First-principles data

* clean Rh(111), ordered monolayer of the carboxylic acid C11H5F17O2 (R-COOH → RCOO* + ½ H2, R = 1H,1H,2H,2H-perfluorodecyl), molecular coverage 2.3 nm⁻², 1 per periodic cell: r²SCAN+rVV10 on rev-vdW-DF2 geometries (remark: this kind of calculation missed its lab check; such changes were mostly too negative) change in work function on coating -0.60 eV
* bare W(110), ordered monolayer of the phosphonic acid C11H23O3P (R-PO(OH)2 → RPO3H* + ½ H2, R = undec-10-enyl), 3.54 molecules per nm², 1 per cell: BEEF-vdW on rev-vdW-DF2 geometries (remark: this kind of calculation missed its lab check; such changes were mostly too negative) change in work function on coating -1.92 eV
* H-terminated Ge(111) (one H per surface Ge atom), ordered monolayer of the alkyne C20H38 (Ge-H* + R-C≡CH → Ge-CH=CHR*, R = octadecyl), molecular coverage 3.61 nm⁻², 1 per periodic cell: rev-vdW-DF2 (remark: this kind of calculation missed its lab check; such changes were mostly too negative) change in work function on coating (the step in the vacuum level, with no band bending) -0.86 eV
* adsorbate-free GaN(10-10), ordered monolayer of the phosphonic acid C4H11O3P (R-PO(OH)2 → RPO3H* + H*, R = butyl, H* on a surface anion), molecular coverage 4.06 nm⁻², 2 per periodic cell: optB88-vdW on rev-vdW-DF2 geometries (remark: this kind of calculation missed its lab check; such changes were mostly too negative; protons moved, so the layer isn't quite the equation's product) change in work function on coating (the step in the vacuum level, with no band bending) 0.43 eV
* clean rutile SnO2(110) slab, ordered monolayer of the thiol C10H5F17S (R-SH → RS* + H*, R = 1H,1H,2H,2H-perfluorodecyl, H* on a surface anion), molecular coverage 1.86 nm⁻², 2 per periodic cell: rev-vdW-DF2 (remark: this kind of calculation missed its lab check; sensitive to the slab's thickness; such changes were mostly too negative) change in work function on coating (the step in the vacuum level, with no band bending) -0.51 eV
* bare Co(0001), ordered monolayer of the phosphonic acid C10H6F17O3P (R-PO(OH)2 → RPO3* + H2, R = 1H,1H,2H,2H-perfluorodecyl), 3.17 molecules per nm², 1 per cell: optB88-vdW on rev-vdW-DF2 geometries (remark: this kind of calculation missed its lab check; such changes were mostly too negative; noisy by about 0.05 eV) change in work function on coating -0.01 eV
* bare Au(111), ordered monolayer of the carboxylic acid C12H25NO2 (R-COOH → RCOO* + ½ H2, R = 11-aminoundecyl), 4.58 molecules per nm², 1 per cell: r²SCAN+rVV10 on rev-vdW-DF2 geometries (remark: this kind of calculation missed its lab check; such changes were mostly too negative; without the herringbone reconstruction) change in work function on coating -0.73 eV
* clean Nb(110), ordered monolayer of the carboxylic acid C9H18O2 (R-COOH → RCOO* + ½ H2, R = octyl), molecular coverage 4.34 nm⁻², 1 per periodic cell: BEEF-vdW on rev-vdW-DF2 geometries (remark: this kind of calculation missed its lab check; such changes were mostly too negative; a carboxylate has bent over, and binds through its carbon too) change in work function on coating -1.09 eV
* clean Cu(110), ordered monolayer of the thiol C6H6S (R-SH → RS* + ½ H2, R = phenyl), molecular coverage 3.72 nm⁻², 1 per periodic cell: r²SCAN+rVV10 on rev-vdW-DF2 geometries (remark: this kind of calculation missed its lab check; without the metal adatoms that real thiolates bind; such changes were mostly too negative; a thicker slab binds a little more weakly) change in work function on coating -0.54 eV
* clean Pt(111), ordered monolayer of the thiol C6H5F9S (R-SH → RS* + ½ H2, R = 1H,1H,2H,2H-perfluorohexyl), molecular coverage 3 nm⁻², 1 per periodic cell: BEEF-vdW on rev-vdW-DF2 geometries (remark: this kind of calculation missed its lab check; such changes were mostly too negative) change in work function on coating -0.77 eV
* bare tetragonal SrTiO3(001), TiO2-ended, ordered monolayer of the carboxylic acid C19H38O2 (R-COOH → RCOO* + H*, R = octadecyl, H* on a surface anion), molecular coverage 3.3 nm⁻², 1 per periodic cell: rev-vdW-DF2 (remark: this kind of calculation missed its lab check; such changes were mostly too negative) change in work function on coating (the step in the vacuum level, with no band bending) -0.95 eV
* adsorbate-free RuO2(110), ordered monolayer of the thiol C18H38S (R-SH → RS* + H*, R = octadecyl, H* on a surface anion), molecular coverage 5.1 nm⁻², 2 per periodic cell: r²SCAN+rVV10 on rev-vdW-DF2 geometries (remark: this kind of calculation missed its lab check; r2SCAN+rVV10's magnetism here may be an artefact; such changes were mostly too negative; without spin, though the layer may be magnetic) change in work function on coating -2.06 eV
* bare TiC(100), ordered monolayer of the thiol C6H6S (R-SH → RS* + ½ H2, R = phenyl), 4.29 molecules per nm², 2 per cell: r²SCAN+rVV10 on rev-vdW-DF2 geometries (remark: this kind of calculation missed its lab check; such changes were mostly too negative) change in work function on coating -0.77 eV
* 4H-SiC(0001) slab whose top Si atoms each carry one OH, ordered monolayer of the aminosilane C16H37NSi (O-H* + R-SiMe2(NMe2) → O-SiMe2R* + HNMe2, R = dodecyl), molecular coverage 3.05 nm⁻², 1 per periodic cell: r²SCAN+rVV10 on rev-vdW-DF2 geometries (remark: this kind of calculation missed its lab check; on the hexagonally stacked one of this polytype's two terraces; such changes were mostly too negative; the uncoated slab has two close forms, which differ in work function; the reference surface relaxed to a lower form) change in work function on coating (the step in the vacuum level, with no band bending) -0.40 eV
* adsorbate-free RuAl(110), ordered monolayer of the amine C4H11N (R-NH2 → RNH2*, R = butyl), molecular coverage 3.99 nm⁻², 1 per periodic cell: r²SCAN+rVV10 on rev-vdW-DF2 geometries (remark: this kind of calculation missed its lab check; r2SCAN+rVV10's magnetism here may be an artefact; such changes were mostly too negative) change in work function on coating -2.67 eV
* clean Ag(111), ordered monolayer of the phosphonic acid C6H2F5O3P (R-PO(OH)2 → RPO3H* + ½ H2, R = pentafluorophenyl), molecular coverage 3.47 nm⁻², 2 per periodic cell: optB88-vdW on rev-vdW-DF2 geometries (remark: this kind of calculation missed its lab check; such changes were mostly too negative; noisy by about 0.05 eV) change in work function on coating 1.10 eV
* bare TiN(100), ordered monolayer of the phosphonic acid C18H39O3P (R-PO(OH)2 → RPO3H* + ½ H2, R = octadecyl), 3.2 molecules per nm², 2 per cell: BEEF-vdW on rev-vdW-DF2 geometries (remark: this kind of calculation missed its lab check; such changes were mostly too negative) change in work function on coating 0.44 eV
* clean rutile TiO2(110) slab, ordered monolayer of the phosphonic acid C11H26NO3P (R-PO(OH)2 → RPO3H* + H*, R = 11-aminoundecyl, H* on a surface anion), molecular coverage 3.49 nm⁻², 2 per periodic cell: BEEF-vdW on rev-vdW-DF2 geometries (remark: this kind of calculation missed its lab check; sensitive to the slab's thickness; such changes were mostly too negative; protons moved, so the layer isn't quite the equation's product) change in work function on coating (the step in the vacuum level, with no band bending) -2.21 eV
* clean rutile GeO2(110) slab, ordered monolayer of the thiol C6H6S (R-SH → RS* + H*, R = phenyl, H* on a surface anion), molecular coverage 2.8 nm⁻², 1 per periodic cell: BEEF-vdW on rev-vdW-DF2 geometries (remark: this kind of calculation missed its lab check; sensitive to the slab's thickness; such changes were mostly too negative) change in work function on coating (the step in the vacuum level, with no band bending) -1.62 eV
* clean Ni(111), ordered monolayer of the phosphonic acid C8H19O3P (R-PO(OH)2 → RPO3* + H2, R = octyl), molecular coverage 3.21 nm⁻², 1 per periodic cell: r²SCAN+rVV10 on rev-vdW-DF2 geometries (remark: this kind of calculation missed its lab check; such changes were mostly too negative) change in work function on coating -0.81 eV
* bare monoclinic WO3(001), ordered monolayer of the phosphonic acid C11H26NO3P (R-PO(OH)2 → RPO3H* + H*, R = 11-aminoundecyl, H* on a surface anion), 1.84 molecules per nm², 1 per cell: optB88-vdW on rev-vdW-DF2 geometries (remark: this kind of calculation missed its lab check; such changes were mostly too negative; protons moved, so the layer isn't quite the equation's product) change in work function on coating (the step in the vacuum level, with no band bending) -1.12 eV
* clean Ir(111), ordered monolayer of the alkyne C12H5F17 (R-C≡CH → RCC* + ½ H2, R = 1H,1H,2H,2H-perfluorodecyl), molecular coverage 2.62 nm⁻², 1 per periodic cell: rev-vdW-DF2 (remark: this kind of calculation missed its lab check; such changes were mostly too negative) change in work function on coating -0.61 eV
* clean Al(111), ordered monolayer of the thiol C6H6S (R-SH → RS* + ½ H2, R = phenyl), molecular coverage 4.15 nm⁻², 2 per periodic cell: r²SCAN+rVV10 on rev-vdW-DF2 geometries (remark: this kind of calculation missed its lab check; such changes were mostly too negative; a thicker slab binds a little more weakly) change in work function on coating -0.75 eV